First-principles data

At the optB88-vdW level, PdIn (Pm-3m) shows a density of states within about 0.4 eV of the Fermi level of 0.371 states/eV per atom.
At the PBEsol+DMFT level, a (110) film of FeCoAl2 (about 8 Å thick, with Ir for the outermost Co) shows a largest lasting moment of a d shell in the paramagnet of 1.411 μB, a largest instantaneous moment of a d shell of 2.040 μB and a mass enhancement of the quasiparticles of 2.281.
According to r²SCAN+SOC, ZrTa2N(100) surface (P4/nmm) (9.9 Å thick) has a calculated band gap of 0.00 eV.
At the DFT-r2SCAN level, Cd6SSe5 (Cmmm) (remark: doubtful: the gap is so narrow that the bands may be crossed or inverted) shows a calculated smallest direct gap of 0.819 eV.
According to HSE03, NbW2S3Se3 (P3m1) has a density of states within about 0.4 eV of the Fermi level of 0.233 states/eV per atom.
According to B1WC, substitutional As on the Se site (site 6 of 6) in Mg3Cd5Se8 (Pm) (1 of 16 replaced) (remark: doubtful) has a calculated widest gap near the Fermi level of 1.074 eV.
According to MACE-MPA-0 (machine-learned potential), substitutional Zr on the Hf site in HfTi3Nb2N6 (P4/mmm) (1 of 4 replaced) has a substitution energy of 0.30 eV.
At the DFT-HSE06 level, orthorhombic CoSe2 (Pnnm) shows a calculated band gap of 0.00 eV. When CoSe2 (phase not stated) is measured, the band gap is 0 eV (a metal, no gap).
At the DFT-PBEsol level, HfRuNiZn (Pmmm) shows a bulk modulus of 190 GPa.
At the WC level, SiSn (P4_322) shows a calculated band gap of 0.00 eV.
At the N12 level, substitutional Ge on the Ga site (site 2 of 2) in Ga2AlB2P5 (Cm) (1 of 10 replaced) (remark: doubtful: it includes the strain energy of another functional's geometry) shows a substitution energy of 1.51 eV.
According to r²SCAN+SOC, Sr3InAlSi2(010) surface (Imm2) (9.5 Å thick) (remark: doubtful: it includes the strain energy of another functional's geometry) has a surface energy of 0.86 J/m2.
According to optB88-vdW, NbZnGa(100) surface (P4/nmm) (5.5 Å thick) (remark: doubtful: it includes the strain energy of another functional's geometry) has a surface energy of 2.02 J/m2.
According to DFT-r2SCAN, substitutional Ag on the In site (next to 4 Au, 3 Sb and 3 Sn) in Au4In3SnSb4 (Cm) (1 of 9 replaced) has a substitution energy of 0.09 eV.
At the r²SCAN+D4+SOC level, a neutral vacancy on the Al sublattice in La3Ga3Al (P-1) (simulation box of 28 atoms) shows a density of states within about 0.4 eV of the Fermi level of 0.700 states/eV per atom.
According to r²SCAN0, substitutional I on the Cl site (next to 1 Ag) in tetragonal double perovskite Cs2AgAuCl6 (1 of 24 replaced) has a calculated gap between filled and empty levels of 2.178 eV.
At the WC level, the (11-20) surface of TiPdGe (P63mc) (8.4 Å film) shows a work function of 4.23 eV.
At the rev-vdW-DF2 level, neutral antisite Se on the S sublattice (site 3 of 7) in HfZr3S7Se (P3m1) (supercell size: 36 atoms, reference: pure elements) shows a formation energy of 0.57 eV.
According to LDA+SOC, Co3Pd(100) surface (I4/mmm) (3.6 Å thick) has a work function of 5.09 eV.
According to HISS, Pb2SnSTe2(11-20) surface (P3m1) (4.4 Å thick) has an electron affinity of 3.35 eV.
According to rVV10, a sheet of PVS4 (C2/m) (1 layer) has a work function of 5.29 eV.
At the rev-vdW-DF2 level, HfTiAsP(11-20) surface (P-3m1) (3.6 Å thick) shows a calculated band gap of 0.00 eV.
According to DFT-r2SCAN, a neutral native S interstitial in MgSnS2 (Pmmm) (supercell size: 24 atoms, reference: pure elements) has a formation energy of 1.24 eV.
According to DFT-r2SCAN, Cu3AsS4 (I-42m) has a density of states within about 0.4 eV of the Fermi level of 0.169 states/eV per atom.
According to DFT-r2SCAN, VCo2NiSi5(100) surface (Imm2) (5.6 Å thick) has a density of states within about 0.2 eV of the Fermi level of 0.472 states/eV per atom.
At the DFT-PBEsol level, In substituting for Mg in MgFePd6 (P4/mmm) (1 in 4) shows a density of states within about 0.4 eV of the Fermi level of 0.841 states/eV per atom, a spin polarisation near the Fermi level of -12.44 %, a net spin moment of the cell of 16.97 μB and a largest spin moment on one atom of 3.270 μB.
At the vdW-DF3-opt1 level, a neutral H interstitial defect in W2TiMoS8 (P3m1) (supercell size: 48 atoms, reference: pure elements) (remark: doubtful: it includes the strain energy of another functional's geometry) shows a formation energy of 0.02 eV.
According to PET-MAD-S 1.6 (machine-learned potential), Ti4Ru8SnGe3 (Pm-3m) has a formation energy of -0.75 eV/atom.
At the SOGGA level, Sr4RhAg2(110) surface (C2/m) (8.8 Å thick) shows a density of states within about 0.2 eV of the Fermi level of 0.686 states/eV per atom.
At the MACE-MPA-0 (machine-learned potential) level, the (110) surface of V2MoCr (Fm-3m) (8.4 Å film) shows a surface energy of 2.57 J/m2.
At the PET-OMat-S (machine-learned potential) level, SrMoNiP2 (I-4m2) shows a lowest optical phonon at the zone centre (negative if imaginary) of 93.09 cm⁻¹.
At the r²SCAN-L level, neutral antisite Ru on the Ir sublattice in Hf3Ru2Ir (P4/mmm) (supercell size: 24 atoms, reference: pure elements) (remark: doubtful: it includes the strain energy of another functional's geometry) shows a formation energy of 0.20 eV.